Computed values

At the HSE06 on r2SCAN geometries level, an O atom (bonded to 3 In and 1 Ga; 3.26 Å from the defect) at interstitial H (charge +1; as a hydroxyl; nearest metals In at 2.4 Å, In at 2.6 Å, In at 2.6 Å, In at 2.8 Å and In at 2.9 Å) in amorphous In-Ga oxide (In:Ga = 3:1) (remark: such values missed their lab check; a learned potential made the glass) shows a NQCC C_Q for ¹⁷O of -2.57 MHz.

According to LAK on r2SCAN geometries, InGaZnO4 (R3m) with Br on 1.56% of the O sites (7.7×10²⁰ cm⁻³) (crystal with Ga and Zn in separate layers, periodic array of neutral dopants, site beside 1 Ga and 3 Zn, at the undoped r2SCAN lattice, no spin-orbit coupling) (remark: not checked against measurements) has a Fermi level position above the CBM of 0.976 eV.

According to G0W0@ωB97X-D3(BJ)//ωB97X-D3(BJ), gaseous InEt2Cl (name: chlorodiethylindium) (remark: not checked against measurements) has a BE of occupied level 14 (levels counted from the highest, degeneracies grouped) of 24.7 eV.

According to r²SCAN, a Ga atom (bonded to 5 O; to 4 O without the defect; 3.85 Å from the defect) at an O vacancy (charge +2; the missing O was bonded to 2 In and 2 Ga; nearest metals Ga at 1.7 Å, Ga at 2.2 Å, In at 2.5 Å, In at 2.9 Å and Ga at 3.1 Å) in non-crystalline In-Ga oxide of metal composition In:Ga = 1:5 (remark: not checked against measurements; a learned potential made the glass; includes a lasting rearrangement of the glass; without the cell's charged background, about 0.2 eV higher per unit of positive charge; with the core hole its sign may differ) has an initial-state Ga 1s core-level binding energy shift relative to the Ga average in the defect-free film of -0.16 eV and an initial-state Ga 1s core-level binding energy shift relative to the same atom in the defect-free structure of -0.04 eV.

According to HSE06//r2SCAN+rVV10, initially bare m-WO3(001) after substitution of 2.8 O/nm² by 2 F per O removed (1.08 nm² cell) has a change in the vacuum level from the unmodified surface, with potentials aligned deep in the slab of 0.99 eV.

At the PBEsol ΔSCF on r2SCAN+rVV10 geometries level, a surface O atom (bonded to 2 Hf, and to C of the adsorbate; level with the adsorbate-free surface's top heavy atom) beside intact adsorbed hexafluorobutadiene on bare monoclinic-phase HfO2 (001) substrate (coverage 0.95 per nm²) (remark: its lab check passed, but had no case like this; the surface is metastable, as it has a lower form; at best metastable, as a reacted form is lower; a bond of the surface opens) shows a binding energy E_b of the oxygen 1s level with respect to the vacuum level of the surface without adsorbates (calibrated to one measured line) of 538.28 eV and an O 1s BE shift from the substrate signal of 2.09 eV.

According to r2SCAN+rVV10//rev-vdW-DF2, AlH3(N(CH3)3) adsorbed on Al-terminated RuAl(100) precovered with 7.4 CO per nm² (1.07 nm² cell) (remark: the same calculation in rev-vdW-DF2 missed its lab check on clean surfaces) has an adsorption energy, with more negative values meaning stronger binding of -2.72 eV and an adsorption energy penalty vs. the clean surface (positive = weaker binding) of -0.39 eV.

According to RPBE on r2SCAN geometries, manganese diffusion by exchange with a vacancy in tantalum nitride TaN [P-62m] (on Ta's site, paired with a vacancy of Ta, rich limits set by the pure elements or spontaneous vacancies, ignoring other compounds) (remark: the same calculation in r2SCAN missed its lab check; may not be converged with the cell's size; diffusion in real samples may be far faster) has an E_a for diffusion, equilibrium c_v, Ta-rich of 6.34 eV and an E_a for diffusion, equilibrium c_v, N-rich of 4.37 eV.

According to r²SCAN, BP:O (F-43m, N_O = 6.7×10²⁰ cm⁻³, 1.56% of P sites) (periodic array of neutral dopants, at the undoped r2SCAN lattice, site symmetry 3m, no spin-orbit coupling) (remark: not checked against measurements) has a shift of the valence band maximum on doping, referenced to the host atomic cores of -0.057 eV, a retained spectral weight at the valence band maximum (VBM) of 88 %, an O contribution to the valence band maximum of 1.0 %, an energy of the minority-spin valence band edge relative to the majority-spin edge of 0.028 eV, a doping-induced conduction band edge shift (aligned at the host cores) of -0.018 eV and a spectral weight retained by the conduction band edge of 61 %.

At the HSE06 level, a Si dangling bond (backed by two C and one O) with added H near the interface of SiO2 on 3C-SiC(001) (0.8 Å into the 3C-SiC from interface 2) (remark: one site in one model; shallow levels aren't counted; a lower structure may be missing) shows a stable charge across the gap of 3C-SiC of 0.00 e.

At the r2SCAN+rVV10 level, the etch step (*Ge)SiH(OH)2 + HCl(g) → *GeH + SiHCl(OH)2(g) (HCl breaking the last Si-Ge back bond) on H-terminated Ge(111) (one H per surface Ge atom) (1.25 nm² cell) (remark: its k-points omit Γ, so the gap may be too wide) shows an E_HOMO − E_vac of the slab before reaction of -5.02 eV, a lowest unoccupied level of the slab relative to the vacuum level before reaction of -3.53 eV and a vacuum-aligned highest occupied level of the product slab, free of gaseous products of -4.69 eV.

At the HSE06 level, O interstitial (O_i) near the interface, o-Hf0.5Zr0.5O2(100) on a-SiO2 (4.8 Å into the amorphous SiO2 from interface 1, bonded to 2 Si at charge 0, bonded to 2 Si at charge -2) (remark: one site in one model; a metastable level; the defect moves or rebonds away from this site; its depth differs with its charge; this method missed its lab check) shows a Fermi level above the amorphous SiO2 VBM at which charge states -1 and -2 have equal formation energy of 3.67 eV and a (-1/-2) charge transition level below the CBM of amorphous SiO2 of 3.80 eV.